Relaxed structures from a DFT study of these cases:
- the reaction Hf* + NMe3(g) → Hf(NMe3)* at a top Hf atom (originally bonded to 6 F; already out on the surface, 6.3 Å from its lattice site) on fluorinated monoclinic HfO2(-111), with 18.3 F per nm²
- the reaction Hf(NMe3)* + 4 F* → Hf vacancy + HfF4(NMe3)(g) at a top Hf atom (originally bonded to 6 F; already out on the surface, 6.3 Å from its lattice site) on fluorinated monoclinic HfO2(-111), with 18.3 F per nm²
- the reaction Hf* + 4 F* → Hf vacancy + HfF4(g) at a top Hf atom (originally bonded to 6 F; already out on the surface, 6.3 Å from its lattice site) on fluorinated monoclinic HfO2(-111), with 18.3 F per nm²
- the reaction Hf* + 4 F* + NMe3(g) → Hf vacancy + HfF4(NMe3)(g) at a top Hf atom (originally bonded to 6 F; already out on the surface, 6.3 Å from its lattice site) on fluorinated monoclinic HfO2(-111), with 18.3 F per nm²
- a top Hf atom (originally bonded to 6 F; already out on the surface, 6.3 Å from its lattice site) carrying 1 NMe3 on fluorinated monoclinic HfO2(-111), with 18.3 F per nm²

They can include metastable forms and reference structures, such as a clean host or a free molecule. Learned potentials proposed many of the starting structures, and made any amorphous part.

A slab (C3F48H9Hf36NO48), relaxed in r2SCAN+rVV10 with the first 48 atoms held:
145
Lattice="11.8704 0 0 -4.9449 11.0328 0 0 0 30" pbc="T T F"
F 9.338 1.95 6.002
F 3.736 5.632 6
F -1.868 9.308 6
F 6.496 1.331 6.55
F 0.893 5.012 6.549
F 7.156 8.689 6.55
F 2.478 2.904 6.79
F 8.741 6.584 6.793
F 3.136 10.257 6.793
F -0.059 2.375 6.91
F 6.208 6.051 6.912
F 0.603 9.726 6.913
F 7.902 3.656 7.112
F 2.297 7.333 7.113
F -3.308 11.009 7.113
F 10.588 0.273 7.436
F 4.982 3.952 7.436
F -0.624 7.63 7.437
O 4.238 0.622 7.831
Hf 9.644 2.478 7.787
O -1.368 4.301 7.831
Hf 4.039 6.155 7.787
O 4.898 7.978 7.832
Hf -1.566 9.832 7.787
Hf 6.326 0.195 8.047
Hf 0.721 3.875 8.045
Hf 6.986 7.552 8.046
Hf 3.796 2.488 8.232
Hf -1.809 6.166 8.234
Hf 4.457 9.844 8.233
F 8.348 0.873 8.5
F 2.743 4.551 8.499
F -2.862 8.229 8.502
Hf 0.484 0.349 8.714
Hf 6.749 4.027 8.713
Hf 1.143 7.705 8.713
F 1.806 2.053 8.871
O 5.873 2.157 8.941
F 8.072 5.729 8.873
O 0.267 5.835 8.941
F 2.467 9.407 8.875
O 6.533 9.512 8.942
O -0.677 2.062 9.205
O 5.588 5.74 9.205
O -0.017 9.419 9.206
O 8.494 3.226 9.455
O 2.889 6.904 9.455
O -2.716 10.583 9.456
O 3.809 2.938 10.179
O -1.784 6.562 10.173
O 4.471 10.272 10.169
O 6.586 0.212 10.466
O 1.007 3.877 10.538
O 7.278 7.563 10.464
O 0.219 0.24 10.812
O 6.477 3.94 10.82
O 0.876 7.605 10.823
Hf 5.464 1.991 11.111
Hf -0.07 5.64 11.113
Hf 6.166 9.329 11.088
O 4.875 7.786 11.206
O 4.196 0.413 11.257
Hf -0.295 2.291 11.315
Hf 5.977 6.002 11.288
Hf 0.363 9.677 11.302
O -1.386 4.089 11.356
O 9.577 1.692 11.49
Hf 8.529 3.49 11.502
Hf 2.938 7.157 11.523
O -1.579 9.033 11.55
Hf -2.677 10.822 11.5
O 4.047 5.372 11.551
Hf 8.336 0.122 11.675
Hf -2.851 7.457 11.692
Hf 2.774 3.797 11.778
O 1.831 1.832 11.971
O 8.027 5.541 11.994
O 2.387 9.244 11.981
O 7.198 1.902 12.32
O 1.685 5.598 12.371
O -3.989 9.234 12.355
O -1.16 6.536 12.622
O 5.128 10.254 12.641
O 4.429 2.819 12.704
O -0.334 2.112 13.293
O 6.013 6.338 13.344
O 0.427 10.047 13.377
O 3.433 7.611 13.54
O 8.612 3.66 13.645
O -2.384 10.947 13.629
O -3.202 7.262 13.831
O 8.015 0.005 13.875
O 2.272 3.55 13.929
Hf 1.383 1.695 14.04
F 0.835 7.438 13.979
Hf 7.693 5.447 14.11
Hf 2.138 9.127 14.091
F 6.267 3.787 14.247
F -0.097 4.911 14.257
F -4.748 10.905 14.38
Hf 7.731 2.058 14.473
Hf -1.181 6.769 14.588
F 6.119 8.718 14.576
Hf -3.488 9.184 14.595
Hf 5.053 10.658 14.592
F 5.662 1.369 14.733
Hf 4.309 3.297 14.743
O 3.889 5.234 14.781
Hf 1.792 5.503 14.826
O -1.452 8.731 14.922
Hf 4.801 7.008 15.016
Hf -0.73 10.647 15.103
O 9.571 1.482 15.231
F 3.223 1.635 15.308
F 9.331 5.531 15.465
F 3.825 9.292 15.462
F 6.547 5.901 15.709
F 1.088 9.627 15.74
F 2.617 7.137 15.782
F 0.491 1.968 15.895
F -2.765 10.54 15.995
F 0.17 6.449 16.066
F 7.549 2.792 16.23
F 7.959 8.267 16.218
F 1.837 4.392 16.37
F 5.884 10.777 16.517
F 4.838 3.298 16.567
F 4.499 0.082 16.925
F 4.974 7.466 16.853
Hf 10.569 1.837 17.032
F -1.265 3.715 17.237
H 2.036 1.117 17.703
H 1.668 2.809 18.112
F 9.231 1.298 18.257
H -4.371 10.389 18.333
C 1.621 1.778 18.458
N 0.21 1.401 18.737
C -4.776 11.003 19.135
H 6.065 10.706 19.332
H 2.205 1.674 19.377
H -0.239 3.284 19.592
C -0.275 2.232 19.872
H -4.174 10.864 20.037
H 10.575 1.953 20.123
H 0.372 2.069 20.738

A slab (C3F48H9Hf36NO48), relaxed in r2SCAN+rVV10 with the first 48 atoms held:
145
Lattice="11.8704 0 0 -4.9449 11.0328 0 0 0 30" pbc="T T F"
F 9.338 1.95 6.002
F 3.736 5.632 6
F -1.868 9.308 6
F 6.496 1.331 6.55
F 0.893 5.012 6.549
F 7.156 8.689 6.55
F 2.478 2.904 6.79
F 8.741 6.584 6.793
F 3.136 10.257 6.793
F -0.059 2.375 6.91
F 6.208 6.051 6.912
F 0.603 9.726 6.913
F 7.902 3.656 7.112
F 2.297 7.333 7.113
F -3.308 11.009 7.113
F 10.588 0.273 7.436
F 4.982 3.952 7.436
F -0.624 7.63 7.437
O 4.238 0.622 7.831
Hf 9.644 2.478 7.787
O -1.368 4.301 7.831
Hf 4.039 6.155 7.787
O 4.898 7.978 7.832
Hf -1.566 9.832 7.787
Hf 6.326 0.195 8.047
Hf 0.721 3.875 8.045
Hf 6.986 7.552 8.046
Hf 3.796 2.488 8.232
Hf -1.809 6.166 8.234
Hf 4.457 9.844 8.233
F 8.348 0.873 8.5
F 2.743 4.551 8.499
F -2.862 8.229 8.502
Hf 0.484 0.349 8.714
Hf 6.749 4.027 8.713
Hf 1.143 7.705 8.713
F 1.806 2.053 8.871
O 5.873 2.157 8.941
F 8.072 5.729 8.873
O 0.267 5.835 8.941
F 2.467 9.407 8.875
O 6.533 9.512 8.942
O -0.677 2.062 9.205
O 5.588 5.74 9.205
O -0.017 9.419 9.206
O 8.494 3.226 9.455
O 2.889 6.904 9.455
O -2.716 10.583 9.456
O 3.809 2.938 10.179
O -1.785 6.562 10.173
O 4.471 10.272 10.169
O 6.586 0.212 10.466
O 1.007 3.877 10.538
O 7.278 7.563 10.464
O 0.219 0.239 10.811
O 6.477 3.94 10.82
O 0.876 7.604 10.824
Hf 5.464 1.991 11.111
Hf -0.071 5.64 11.113
Hf 6.166 9.329 11.088
O 4.874 7.786 11.206
O 4.196 0.413 11.257
Hf -0.295 2.291 11.315
Hf 5.977 6.002 11.288
Hf 0.363 9.677 11.302
O -1.386 4.089 11.356
O 9.577 1.692 11.49
Hf 8.529 3.49 11.502
Hf 2.938 7.158 11.523
Hf -2.677 10.822 11.5
O 4.047 5.372 11.551
O -1.579 9.032 11.55
Hf 8.336 0.122 11.676
Hf -2.851 7.457 11.693
Hf 2.774 3.797 11.778
O 1.831 1.832 11.971
O 8.027 5.541 11.994
O 2.387 9.244 11.981
O 7.198 1.902 12.32
O 1.685 5.598 12.372
O -3.989 9.234 12.355
O -1.16 6.536 12.622
O 5.128 10.254 12.641
O 4.429 2.818 12.704
O -0.334 2.111 13.293
O 6.014 6.339 13.344
O 0.426 10.047 13.377
O 3.434 7.611 13.539
O 8.612 3.66 13.646
O -2.385 10.947 13.629
O -3.202 7.262 13.831
O 8.015 0.005 13.876
O 2.272 3.55 13.928
Hf 1.383 1.695 14.04
F 0.834 7.438 13.978
Hf 7.692 5.448 14.11
Hf 2.138 9.127 14.091
F 6.267 3.787 14.248
F -0.097 4.911 14.258
F -4.748 10.905 14.381
Hf 7.731 2.058 14.473
Hf -1.182 6.769 14.589
F 6.119 8.718 14.577
Hf -3.488 9.184 14.595
Hf 5.053 10.658 14.592
F 5.662 1.369 14.734
Hf 4.308 3.297 14.743
O 3.889 5.234 14.78
Hf 1.792 5.504 14.824
O -1.452 8.731 14.921
Hf 4.8 7.008 15.016
Hf -0.73 10.647 15.103
O 9.571 1.483 15.23
F 3.222 1.635 15.309
F 9.33 5.531 15.465
F 3.825 9.292 15.463
F 6.546 5.901 15.709
F 1.088 9.626 15.739
F 2.617 7.137 15.78
F 0.491 1.968 15.896
F -2.764 10.54 15.996
F 0.17 6.45 16.066
F 7.549 2.792 16.23
F 7.96 8.266 16.218
F 1.837 4.392 16.368
F 5.884 10.778 16.518
F 4.837 3.3 16.567
F 4.5 0.082 16.925
F 4.972 7.464 16.853
Hf 10.569 1.838 17.032
F -1.267 3.717 17.233
H 2.034 1.115 17.704
H 1.67 2.809 18.109
F 9.231 1.301 18.259
H -4.378 10.392 18.343
C 1.621 1.78 18.458
N 0.209 1.406 18.738
C -4.781 11.011 19.142
H 6.06 10.717 19.342
H 2.206 1.677 19.377
H -0.237 3.294 19.586
C -0.274 2.243 19.87
H -4.178 10.874 20.045
H 10.575 1.967 20.123
H 0.372 2.083 20.737

A slab (C3F48H9Hf36NO48), relaxed in r2SCAN+rVV10 with the first 48 atoms held:
145
Lattice="11.8704 0 0 -4.9449 11.0328 0 0 0 30" pbc="T T F"
F 9.338 1.95 6.002
F 3.736 5.632 6
F -1.868 9.308 6
F 6.496 1.331 6.55
F 0.893 5.012 6.549
F 7.156 8.689 6.55
F 2.478 2.904 6.79
F 8.741 6.584 6.793
F 3.136 10.257 6.793
F -0.059 2.375 6.91
F 6.208 6.051 6.912
F 0.603 9.726 6.913
F 7.902 3.656 7.112
F 2.297 7.333 7.113
F -3.308 11.009 7.113
F 10.588 0.273 7.436
F 4.982 3.952 7.436
F -0.624 7.63 7.437
O 4.238 0.622 7.831
Hf 9.644 2.478 7.787
O -1.368 4.301 7.831
Hf 4.039 6.155 7.787
O 4.898 7.978 7.832
Hf -1.566 9.832 7.787
Hf 6.326 0.195 8.047
Hf 0.721 3.875 8.045
Hf 6.986 7.552 8.046
Hf 3.796 2.488 8.232
Hf -1.809 6.166 8.234
Hf 4.457 9.844 8.233
F 8.348 0.873 8.5
F 2.743 4.551 8.499
F -2.862 8.229 8.502
Hf 0.484 0.349 8.714
Hf 6.749 4.027 8.713
Hf 1.143 7.705 8.713
F 1.806 2.053 8.871
O 5.873 2.157 8.941
F 8.072 5.729 8.873
O 0.267 5.835 8.941
F 2.467 9.407 8.875
O 6.533 9.512 8.942
O -0.677 2.062 9.205
O 5.588 5.74 9.205
O -0.017 9.419 9.206
O 8.494 3.226 9.455
O 2.889 6.904 9.455
O -2.716 10.583 9.456
O 3.79 2.936 10.188
O -1.8 6.562 10.194
O 4.476 10.281 10.162
O 6.601 0.196 10.453
O 0.966 3.88 10.521
O 7.276 7.531 10.469
O 0.214 0.26 10.77
O 6.48 3.946 10.824
O 0.88 7.611 10.821
Hf 5.443 1.991 11.122
Hf -0.116 5.649 11.138
Hf 6.189 9.304 11.064
O 4.203 0.417 11.212
O 4.871 7.771 11.195
Hf -0.33 2.243 11.291
Hf 5.982 6.005 11.283
Hf 0.389 9.67 11.267
O 9.569 1.678 11.519
Hf 8.507 3.479 11.509
O -1.371 4.042 11.479
O 4.041 5.365 11.546
Hf 2.937 7.151 11.507
Hf -2.691 10.82 11.487
O -1.537 9.061 11.555
Hf 8.327 0.088 11.681
Hf 2.755 3.813 11.778
Hf -2.849 7.522 11.778
O 1.71 1.917 12.017
O 8.051 5.557 12.007
O 2.437 9.22 12.019
O -3.944 9.297 12.194
O 7.166 1.874 12.304
O 1.671 5.603 12.358
O 5.144 10.145 12.63
O 4.423 2.84 12.743
O -1.199 6.544 12.662
O -0.372 1.397 13.334
O 6.014 6.343 13.334
O 0.553 10.138 13.309
O 2.77 0.179 13.54
O 3.375 7.482 13.546
O 8.528 3.601 13.596
O 8.111 0.045 13.863
F 0.832 7.549 13.929
O 2.281 3.588 13.95
O -3.247 7.304 13.972
Hf 1.47 1.681 14.081
Hf 7.715 5.442 14.07
Hf 2.278 9.155 14.145
F 0.013 4.984 14.274
F 6.249 3.844 14.399
Hf 5.46 10.981 14.4
Hf 7.69 2.025 14.469
Hf -1.165 6.783 14.667
F 6.445 8.689 14.72
O -1.38 8.816 14.651
F 5.607 1.397 14.789
Hf 4.263 3.38 14.8
Hf 1.886 5.705 14.764
F -4.25 10.738 14.835
Hf -0.695 10.661 14.774
O 3.956 5.339 14.873
Hf 4.899 7.149 14.974
O 9.565 1.613 15.183
F 9.455 5.251 15.213
F 4.168 9.296 15.184
F 3.189 1.65 15.457
Hf -3.402 8.84 15.476
F 6.749 6.173 15.708
F 2.548 7.487 15.734
F 1.096 9.889 15.731
F 0.387 2.121 15.811
F 0.284 6.549 16.056
F 7.525 2.667 16.281
F 1.937 4.58 16.322
F -2.187 10.363 16.307
F -2.34 7.389 16.404
F 5.848 10.971 16.494
F 4.781 3.267 16.629
F 4.882 7.339 16.862
Hf 10.434 1.988 17.018
F 7.571 8.868 17.136
F -1.322 3.863 17.239
H 1.822 1.051 17.671
H 1.663 2.804 17.932
F 9.138 1.46 18.292
C 1.518 1.821 18.376
H 7.124 10.549 18.558
N 0.092 1.626 18.731
C -0.08 0.263 19.297
H 2.129 1.735 19.28
H -0.091 3.628 19.394
H 10.75 0.117 19.581
C -0.268 2.624 19.774
H 10.553 2.512 20.04
H 0.559 0.159 20.18
H 0.349 2.453 20.661

A slab (C3F48H9Hf36NO48), relaxed in r2SCAN+rVV10 with the first 48 atoms held:
145
Lattice="11.8704 0 0 -4.9449 11.0328 0 0 0 30" pbc="T T F"
F 9.338 1.95 6.002
F 3.736 5.632 6
F -1.868 9.308 6
F 6.496 1.331 6.55
F 0.893 5.012 6.549
F 7.156 8.689 6.55
F 2.478 2.904 6.79
F 8.741 6.584 6.793
F 3.136 10.257 6.793
F -0.059 2.375 6.91
F 6.208 6.051 6.912
F 0.603 9.726 6.913
F 7.902 3.656 7.112
F 2.297 7.333 7.113
F -3.308 11.009 7.113
F 10.588 0.273 7.436
F 4.982 3.952 7.436
F -0.624 7.63 7.437
O 4.238 0.622 7.831
Hf 9.644 2.478 7.787
O -1.368 4.301 7.831
Hf 4.039 6.155 7.787
O 4.898 7.978 7.832
Hf -1.566 9.832 7.787
Hf 6.326 0.195 8.047
Hf 0.721 3.875 8.045
Hf 6.986 7.552 8.046
Hf 3.796 2.488 8.232
Hf -1.809 6.166 8.234
Hf 4.457 9.844 8.233
F 8.348 0.873 8.5
F 2.743 4.551 8.499
F -2.862 8.229 8.502
Hf 0.484 0.349 8.714
Hf 6.749 4.027 8.713
Hf 1.143 7.705 8.713
F 1.806 2.053 8.871
O 5.873 2.157 8.941
F 8.072 5.729 8.873
O 0.267 5.835 8.941
F 2.467 9.407 8.875
O 6.533 9.512 8.942
O -0.677 2.062 9.205
O 5.588 5.74 9.205
O -0.017 9.419 9.206
O 8.494 3.226 9.455
O 2.889 6.904 9.455
O -2.716 10.583 9.456
O 3.79 2.931 10.181
O -1.791 6.534 10.177
O 4.479 10.289 10.157
O 6.566 0.213 10.464
O 0.985 3.852 10.522
O 7.291 7.569 10.47
O 0.224 0.234 10.788
O 6.468 3.949 10.814
O 0.874 7.609 10.823
Hf 5.443 2 11.117
Hf -0.067 5.624 11.105
Hf 6.165 9.321 11.086
O 4.872 7.78 11.157
O 4.18 0.419 11.275
Hf -0.337 2.236 11.313
Hf 5.976 6.008 11.285
Hf 0.368 9.679 11.32
O 9.559 1.695 11.478
Hf 8.509 3.503 11.504
O -1.359 4.047 11.459
Hf 2.937 7.161 11.51
Hf -2.685 10.822 11.51
O 4.049 5.369 11.555
O -1.576 9.044 11.559
Hf 8.315 0.123 11.657
Hf -2.846 7.463 11.695
Hf 2.76 3.806 11.778
O 1.74 1.873 12.035
O 8.034 5.549 11.981
O 2.413 9.249 11.966
O 7.185 1.935 12.291
O 1.682 5.594 12.343
O -3.973 9.271 12.362
O -1.139 6.533 12.604
O 5.104 10.202 12.607
O 4.394 2.823 12.706
O -0.436 1.488 13.315
O 6.049 6.405 13.321
O 0.505 10.096 13.374
O 3.439 7.576 13.496
O 8.587 3.684 13.627
O -2.368 10.982 13.658
O 8.078 0.097 13.835
O -3.164 7.264 13.819
O 2.253 3.573 13.937
F 0.885 7.476 13.935
Hf 1.407 1.664 14.083
Hf 7.699 5.474 14.108
Hf 2.26 9.169 14.084
F 6.227 3.845 14.201
F -0.034 4.918 14.256
Hf 5.278 10.978 14.436
Hf 7.674 2.103 14.458
F 6.283 8.773 14.543
Hf -1.13 6.758 14.566
Hf -3.387 9.157 14.648
F 5.627 1.423 14.692
Hf 4.276 3.358 14.754
O 3.934 5.314 14.775
Hf 1.863 5.599 14.799
O -1.347 8.719 14.849
F -4.525 10.887 14.867
Hf 4.865 7.138 14.981
Hf -0.632 10.658 15.117
O 9.509 1.654 15.233
F 4.049 9.364 15.24
F 3.19 1.663 15.345
F 9.361 5.532 15.437
F 6.563 5.961 15.694
F 2.661 7.294 15.737
F 1.177 9.634 15.724
F 0.376 2.176 15.815
F 0.243 6.492 16.038
F -2.498 10.427 16.096
F 7.479 2.894 16.198
F 8.104 8.209 16.259
F 1.936 4.503 16.36
F 5.701 10.963 16.542
F 4.809 3.329 16.57
F 5.007 7.538 16.833
F 4.713 0.213 16.881
Hf 10.455 2.001 17.049
F -1.275 3.88 17.245
H 1.89 1.059 17.602
H 1.684 2.79 17.969
F 9.136 1.572 18.332
C 1.566 1.778 18.35
H -4.62 10.478 18.384
N 0.142 1.53 18.7
C 0.003 0.127 19.168
H 2.182 1.65 19.245
H 5.887 10.957 19.415
H -0.104 3.479 19.487
C -0.225 2.447 19.813
H 10.613 2.273 20.109
H -4.32 11.013 20.055
H 0.434 2.258 20.665

A slab (C3F48H9Hf36NO48), relaxed in r2SCAN+rVV10 with the first 48 atoms held:
145
Lattice="11.8704 0 0 -4.9449 11.0328 0 0 0 30" pbc="T T F"
F 9.338 1.95 6.002
F 3.736 5.632 6
F -1.868 9.308 6
F 6.496 1.331 6.55
F 0.893 5.012 6.549
F 7.156 8.689 6.55
F 2.478 2.904 6.79
F 8.741 6.584 6.793
F 3.136 10.257 6.793
F -0.059 2.375 6.91
F 6.208 6.051 6.912
F 0.603 9.726 6.913
F 7.902 3.656 7.112
F 2.297 7.333 7.113
F -3.308 11.009 7.113
F 10.588 0.273 7.436
F 4.982 3.952 7.436
F -0.624 7.63 7.437
O 4.238 0.622 7.831
Hf 9.644 2.478 7.787
O -1.368 4.301 7.831
Hf 4.039 6.155 7.787
O 4.898 7.978 7.832
Hf -1.566 9.832 7.787
Hf 6.326 0.195 8.047
Hf 0.721 3.875 8.045
Hf 6.986 7.552 8.046
Hf 3.796 2.488 8.232
Hf -1.809 6.166 8.234
Hf 4.457 9.844 8.233
F 8.348 0.873 8.5
F 2.743 4.551 8.499
F -2.862 8.229 8.502
Hf 0.484 0.349 8.714
Hf 6.749 4.027 8.713
Hf 1.143 7.705 8.713
F 1.806 2.053 8.871
O 5.873 2.157 8.941
F 8.072 5.729 8.873
O 0.267 5.835 8.941
F 2.467 9.407 8.875
O 6.533 9.512 8.942
O -0.677 2.062 9.205
O 5.588 5.74 9.205
O -0.017 9.419 9.206
O 8.494 3.226 9.455
O 2.889 6.904 9.455
O -2.716 10.583 9.456
O 3.786 2.918 10.19
O -1.796 6.563 10.175
O 4.483 10.299 10.164
O 6.587 0.208 10.474
O 1 3.847 10.509
O 7.279 7.557 10.476
O 0.213 0.257 10.806
O 6.484 3.947 10.813
O 0.869 7.617 10.814
Hf 5.458 2.004 11.112
Hf -0.071 5.642 11.107
Hf 6.154 9.314 11.077
O 4.87 7.772 11.182
O 4.197 0.42 11.269
Hf -0.268 2.301 11.257
O -1.373 4.083 11.327
Hf 5.968 5.989 11.28
Hf 0.364 9.676 11.297
Hf 8.544 3.499 11.522
Hf 2.92 7.134 11.5
O -1.584 9.038 11.539
Hf -2.678 10.848 11.499
O 9.651 1.69 11.596
O 4.042 5.358 11.556
Hf 8.343 0.125 11.691
Hf -2.848 7.46 11.715
Hf 2.763 3.789 11.84
O 8.011 5.542 12.025
O 2.41 9.24 11.969
O 1.752 1.829 12.07
O 7.225 1.914 12.281
O 1.667 5.591 12.277
O -3.978 9.257 12.323
O -1.159 6.544 12.634
O 5.091 10.169 12.635
O 4.458 2.848 12.704
F -0.241 2.496 13.34
O 5.959 6.308 13.347
O 0.442 9.979 13.369
O 3.438 7.554 13.508
O 8.717 3.662 13.63
O -2.287 10.881 13.6
O 8.048 0.029 13.884
O -3.222 7.331 13.872
O 2.324 3.625 13.998
F 0.874 7.426 14.043
Hf 7.668 5.382 14.121
Hf 2.188 9.135 14.065
O 0.187 0.016 14.237
Hf 1.454 1.632 14.245
F -0.053 4.974 14.318
Hf 7.684 2.105 14.452
O 6.429 3.776 14.519
F 6.217 8.695 14.525
Hf -3.509 9.342 14.472
F 5.672 1.288 14.644
Hf -1.185 6.818 14.6
Hf 5.194 10.698 14.555
Hf 4.485 3.348 14.774
F 9.749 1.585 14.898
Hf 4.803 7.034 14.913
O 3.947 5.263 14.974
Hf 1.805 5.454 15.032
O -1.497 8.765 15.031
Hf -0.666 10.637 15.082
F 3.35 1.619 15.176
F 3.939 9.213 15.341
F 9.334 5.545 15.465
F 6.635 6.188 15.723
F 1.167 9.658 15.726
F 2.684 7.175 15.83
F 0.683 2.208 15.889
F -2.826 10.736 15.904
F 0.127 6.5 16.137
F 7.665 1.957 16.347
F 7.816 8.644 16.416
F 4.74 3.134 16.649
F 1.856 4.517 16.643
F 5.837 10.401 16.553
F 5.123 7.695 16.9
F -0.486 11.01 16.942
H 1.07 0.76 17.674
H -2.33 9.933 17.943
Hf 6.405 8.905 17.961
C 0.763 0.653 18.709
H -0.276 0.966 18.816
F 7.117 7.471 18.97
C -2.634 9.832 18.979
F 5.017 9.547 19.074
N -4.046 10.269 19.137
H 1.399 1.286 19.335
H -2.541 8.797 19.304
H -1.986 10.468 19.588
C -4.405 10.167 20.576
H 6.454 10.532 20.728
H 7.53 9.127 20.894
H -3.703 10.768 21.16

A slab (C3F48H9Hf36NO48), relaxed in r2SCAN+rVV10 with the first 48 atoms held:
145
Lattice="11.8704 0 0 -4.9449 11.0328 0 0 0 30" pbc="T T F"
F 9.338 1.95 6.002
F 3.736 5.632 6
F -1.868 9.308 6
F 6.496 1.331 6.55
F 0.893 5.012 6.549
F 7.156 8.689 6.55
F 2.478 2.904 6.79
F 8.741 6.584 6.793
F 3.136 10.257 6.793
F -0.059 2.375 6.91
F 6.208 6.051 6.912
F 0.603 9.726 6.913
F 7.902 3.656 7.112
F 2.297 7.333 7.113
F -3.308 11.009 7.113
F 10.588 0.273 7.436
F 4.982 3.952 7.436
F -0.624 7.63 7.437
O 4.238 0.622 7.831
Hf 9.644 2.478 7.787
O -1.368 4.301 7.831
Hf 4.039 6.155 7.787
O 4.898 7.978 7.832
Hf -1.566 9.832 7.787
Hf 6.326 0.195 8.047
Hf 0.721 3.875 8.045
Hf 6.986 7.552 8.046
Hf 3.796 2.488 8.232
Hf -1.809 6.166 8.234
Hf 4.457 9.844 8.233
F 8.348 0.873 8.5
F 2.743 4.551 8.499
F -2.862 8.229 8.502
Hf 0.484 0.349 8.714
Hf 6.749 4.027 8.713
Hf 1.143 7.705 8.713
F 1.806 2.053 8.871
O 5.873 2.157 8.941
F 8.072 5.729 8.873
O 0.267 5.835 8.941
F 2.467 9.407 8.875
O 6.533 9.512 8.942
O -0.677 2.062 9.205
O 5.588 5.74 9.205
O -0.017 9.419 9.206
O 8.494 3.226 9.455
O 2.889 6.904 9.455
O -2.716 10.583 9.456
O 3.785 2.916 10.19
O -1.786 6.572 10.172
O 4.489 10.311 10.152
O 6.576 0.206 10.466
O 1.007 3.849 10.514
O 7.279 7.557 10.472
O 0.216 0.26 10.801
O 6.476 3.947 10.811
O 0.876 7.619 10.815
Hf 5.453 2.006 11.113
Hf -0.066 5.645 11.11
Hf 6.152 9.316 11.072
O 4.869 7.771 11.173
O 4.192 0.416 11.299
Hf -0.27 2.306 11.251
O -1.378 4.091 11.297
Hf 5.972 5.994 11.291
Hf 0.373 9.67 11.285
Hf 8.542 3.511 11.515
Hf 2.932 7.135 11.511
Hf -2.681 10.845 11.502
O 9.658 1.697 11.61
O 4.051 5.354 11.567
O -1.578 9.051 11.561
Hf 8.345 0.134 11.671
Hf -2.842 7.456 11.705
Hf 2.767 3.792 11.837
O 8.007 5.54 12.008
O 2.432 9.237 11.958
O 1.755 1.823 12.07
O 7.225 1.919 12.261
O 1.672 5.594 12.288
O -3.965 9.265 12.302
O -1.137 6.553 12.635
O 5.062 10.158 12.6
O 4.437 2.822 12.709
F -0.228 2.605 13.316
O 0.479 9.976 13.343
O 5.983 6.37 13.358
O 3.435 7.527 13.54
O 8.713 3.681 13.621
O -2.315 10.907 13.739
O -3.213 7.315 13.815
O 8.051 0.056 13.858
O 2.338 3.641 13.994
O 0.175 0.074 14.099
Hf 7.657 5.386 14.124
F 0.898 7.461 14.056
Hf 2.237 9.143 14.05
Hf 1.424 1.686 14.225
F -0.027 5.016 14.333
Hf 7.677 2.122 14.423
O 6.399 3.757 14.437
F 6.218 8.76 14.465
Hf -3.537 9.302 14.456
Hf 5.202 10.754 14.507
F 5.644 1.296 14.646
Hf -1.184 6.836 14.605
Hf 4.458 3.347 14.782
F 9.746 1.641 14.851
O 3.974 5.274 14.975
Hf 1.85 5.522 14.997
Hf 4.854 7.064 14.993
O -1.515 8.804 14.98
Hf -0.611 10.639 15.002
F 3.274 1.596 15.279
F 3.959 9.245 15.309
F 9.333 5.559 15.451
F 6.547 5.999 15.746
F 1.216 9.734 15.707
F 0.616 2.203 15.871
F 2.767 7.184 15.901
F 0.148 6.563 16.128
F 7.909 8.127 16.159
F -3.529 10.412 16.237
F 7.652 1.969 16.32
F 5.792 10.55 16.479
F 4.789 3.108 16.642
F 1.851 4.533 16.583
F 5.457 7.922 16.789
F -0.773 10.789 16.888
H 1.77 1.237 17.651
Hf 6.979 9.262 17.703
H -0.57 1.56 17.765
C 1.796 0.801 18.642
H 2.589 0.059 18.696
F -3.466 8.533 18.714
C 11.28 1.17 18.779
N 0.488 0.163 18.949
H 10.316 0.709 18.986
F 5.655 9.059 19.045
H 1.985 1.594 19.372
H -0.426 1.995 19.479
C -4.423 10.799 20.384
H -3.638 10.063 20.536
H 6.49 10.376 20.672
H 0.731 0.654 20.987
